Simulation summary

## bare (111)-oriented iridium surface, C atom (in C4CrO4; bonded to O and Cr, and to Ir of the surface) of reacted Cr(CO)6 (split into C4CrO4 (on Ir) and 2 × CO (on Ir)), surface concentration Γ = 0.98 nm⁻²
r2SCAN+rVV10 results
remark: other products may be lower
bond length C-O: 1.17 Å
bond length C-Cr: 2.00 Å
bond length C-Ir (to the surface): 2.06 Å
height above the adsorbate-free surface's top heavy atom: 2.2 Å

## bare (0001)-oriented cobalt surface, C atom (bonded to O and 2 C, and to Co of the surface; one of 2 alike) of intact adsorbed acetylacetone (enol), surface concentration Γ = 1.19 nm⁻²
r2SCAN+rVV10 results
bond length C-O: 1.38 Å
shortest bond length C-C: 1.47 Å
longest bond length C-C: 1.51 Å
bond length C-Co (to the surface): 2.03 Å
height above the adsorbate-free surface's top heavy atom: 2.2 Å

## Ru(0001), with a quarter layer of O in hcp hollows (2×2), C atom (bonded to O and 3 C) of intact adsorbed tBuOH, coverage 0.99 per nm²
r2SCAN+rVV10 results
bond length C-O: 1.48 Å
shortest bond length C-C: 1.51 Å
longest bond length C-C: 1.52 Å
height above the adsorbate-free surface's top heavy atom: 2.3 Å

## bare Ge(100), with buckled dimers (p(2×2)), C atom (in C5MoO5; bonded to O and Mo; one of 5 alike) of reacted Mo(CO)6 (split into C5MoO5 (on Ge) and CO (on Ge)), coverage 0.78 per nm²
r2SCAN+rVV10 results
remark: other products may be lower
bond length C-O: 1.15 Å
bond length C-Mo: 2.03 Å
height above the adsorbate-free surface's top heavy atom: 1.9 Å

## bare Pnma-NiSi(010) (shortest cell edge along b), C atom (in CO; bonded to O, and to Ni of the surface) of reacted Cr(CO)6 (split into C5CrO5 (on Ni and Si) and CO (on Ni)), surface concentration Γ = 0.89 nm⁻²
r2SCAN+rVV10 results
remark: the thin slab distorts; the surface is metastable, as it has a lower form; other products may be lower
bond length C-O: 1.14 Å
bond length C-Ni (to the surface): 1.79 Å
height above the adsorbate-free surface's top heavy atom: 1.9 Å

## bare (110)-oriented tungsten surface, C atom (in CO; bonded to O, and to 4 W of the surface) of reacted tricarbonyl(1,3-cyclohexadiene)ruthenium (split into C8H8O2Ru (on W) and CO (on W)), surface concentration Γ = 0.88 nm⁻²
r2SCAN+rVV10 results
remark: other products may be lower
bond length C-O: 1.25 Å
shortest bond length C-W (to the surface): 1.98 Å
longest bond length C-W (to the surface): 2.76 Å
height above the adsorbate-free surface's top heavy atom: 1.4 Å

## bare Si(100) slab with p(2×2) dimer buckling, C atom (bonded to O and S, and to Si of the surface) of intact adsorbed COS, surface concentration Γ = 0.85 nm⁻²
r2SCAN+rVV10 results
remark: partly dissociated, with a bond stretched by over 18%
bond length C-O: 1.19 Å
bond length C-S: 1.86 Å
bond length C-Si (to the surface): 1.95 Å
height above the adsorbate-free surface's top heavy atom: 1.6 Å

## bare cubic TaN(100), distorted, C atom (in C5H7O; bonded to O and 2 C) of reacted acetylacetone (enol) (split into C5H7O (on Ta) and OH (on Ta)), coverage 0.65 per nm²
r2SCAN+rVV10 results
remark: the thin slab distorts; the surface is metastable, as it has a lower form; other products may be lower
bond length C-O: 1.30 Å
shortest bond length C-C: 1.40 Å
longest bond length C-C: 1.50 Å
height above the adsorbate-free surface's top heavy atom: 2.5 Å

## clean a-InGaZnO4 slab, C atom (bonded to O, and to O and Ga of the surface) of intact adsorbed CO, surface concentration Γ = 0.86 nm⁻²
r2SCAN+rVV10 results
remark: one small patch, and a learned potential made the glass; a bond of the surface opens
bond length C-O: 1.20 Å
bond length C-O (to the surface): 1.34 Å
bond length C-Ga (to the surface): 2.03 Å
height above the adsorbate-free surface's top heavy atom: 0.1 Å

## quartz (silicon(IV) oxide) (space group P3_221), point defect C_i, C1 geometry, q = 0
PBEsol at r2SCAN's lattice results
bond length C-O (at the defect): 1.234 Å

## monoclinic hafnium dioxide (space group P2_1/c), (C_O + S_O) complex, charge state +2, 3-fold coordinated O site, C1 symmetry
HSE06 at r2SCAN's lattice results
remark: the structure may be metastable in r2SCAN
bond length C-O (at the defect): 1.495 Å

## gaseous tris(acetylacetonato)rhodium (Rh(acac)3), C atom (bonded to O and 2 C; one of 6 alike), molecule in isolation
r2SCAN+rVV10 results
bond length C-O: 1.27 Å
shortest bond length C-C: 1.40 Å
longest bond length C-C: 1.50 Å

## clean α-Al2O3(0001) slab, C atom (bonded to O and W; one of 6 alike) of intact adsorbed W(CO)6, surface concentration Γ = 0.73 nm⁻²
r2SCAN+rVV10 results
bond length C-O: 1.14 Å
bond length C-W: 2.07 Å
height above the adsorbate-free surface's top heavy atom: 5.3 Å

## pristine NiAl(110), C atom (bonded to O and Ni, and to Ni of the surface; one of 2 alike) of intact adsorbed Ni(CO)4, surface concentration Γ = 1.08 nm⁻²
r2SCAN+rVV10 results
remark: partly dissociated, with a bond stretched by over 18%; at best metastable, as a reacted form is lower
bond length C-O: 1.16 Å
bond length C-Ni: 2.14 Å
bond length C-Ni (to the surface): 1.78 Å
height above the adsorbate-free surface's top heavy atom: 1.8 Å

## pristine RuAl(110), C atom (in CO; bonded to O, and to Ru of the surface; one of 2 alike) of reacted dicobalt hexacarbonyl tert-butylacetylene (split into C10H9Co2O4 (on Al and Ru), 2 × CO (on Ru) and H (on Ru)), surface concentration Γ = 1.00 nm⁻²
r2SCAN+rVV10 results
remark: other products may be lower
bond length C-O: 1.16 Å
bond length C-Ru (to the surface): 1.87 Å
height above the adsorbate-free surface's top heavy atom: 1.9 Å

## adsorbate-free CoSi2(111) cut to expose an intact Si-Co-Si sandwich layer, C atom (in C2H3O; bonded to O and C, and to Co of the surface) of reacted acetic acid (split into C2H3O (on Co and Si) and OH (on Si)), surface concentration Γ = 0.91 nm⁻²
r2SCAN+rVV10 results
remark: other products may be lower
bond length C-O: 1.32 Å
bond length C-C: 1.49 Å
bond length C-Co (to the surface): 1.87 Å
height above the adsorbate-free surface's top heavy atom: 1.4 Å

## bare (111)-oriented copper surface, C atom (in CO; bonded to O, and to 3 Cu of the surface) of reacted W(CO)6 (split into C5O5W (on Cu) and CO (on Cu)), surface concentration Γ = 1.14 nm⁻²
r2SCAN+rVV10 results
remark: other products may be lower
bond length C-O: 1.16 Å
shortest bond length C-Cu (to the surface): 2.02 Å
longest bond length C-Cu (to the surface): 2.04 Å
height above the adsorbate-free surface's top heavy atom: 1.4 Å

## β-Si3N4 (0001) facet functionalized with NH2 at 6.0/nm² and NH at 6.0/nm², C atom (bonded to O and 2 C, and to N of the surface) of intact adsorbed hexafluoroacetylacetone (enol), surface concentration Γ = 0.67 nm⁻²
r2SCAN+rVV10 results
remark: at best metastable, as a reacted form is lower
bond length C-O: 1.37 Å
shortest bond length C-C: 1.49 Å
longest bond length C-C: 1.55 Å
bond length C-N (to the surface): 1.55 Å
height above the adsorbate-free surface's top heavy atom: 1.4 Å

## monoclinic gallia, point defect C_O, Cs-symmetric center with net charge 0 at a 3-coordinated oxygen position
r2SCAN results
bond length C-O (at the defect): 1.621 Å
net spin moment: 0 μB

## bixbyite indium sesquioxide, (C_O + W_In) complex, C1 geometry, q = +3
PBEsol at r2SCAN's lattice results
bond length C-O (at the defect): 1.499 Å

## gaseous carbonyl sulfide (COS), C atom (bonded to O and S), molecule in isolation
r2SCAN+rVV10 results
bond length C-O: 1.16 Å
bond length C-S: 1.56 Å

## pristine TiN(100), C atom (bonded to O and Co, and to Ti of the surface) of intact adsorbed CoCp(CO)2, surface concentration Γ = 0.86 nm⁻²
r2SCAN+rVV10 results
remark: partly dissociated, with a bond stretched by over 18%
bond length C-O: 1.17 Å
bond length C-Co: 1.75 Å
bond length C-Ti (to the surface): 2.51 Å
height above the adsorbate-free surface's top heavy atom: 2.3 Å

## clean m-ZrO2(-111), C atom (in C5H7O2; bonded to O and 2 C; one of 2 alike) of reacted acetylacetone (enol) (split into C5H7O2 (on Zr) and H (on O)), surface concentration Γ = 0.75 nm⁻²
r2SCAN+rVV10 results
remark: other products may be lower
bond length C-O: 1.28 Å
shortest bond length C-C: 1.40 Å
longest bond length C-C: 1.50 Å
height above the adsorbate-free surface's top heavy atom: 2.0 Å

## gaseous (hexafluoroacetylacetonato)(vinyltrimethylsilane)copper (Cu(hfac)(vtms)), C atom (bonded to O and 2 C; one of 2 alike), molecule in isolation
r2SCAN+rVV10 results
bond length C-O: 1.26 Å
shortest bond length C-C: 1.40 Å
longest bond length C-C: 1.54 Å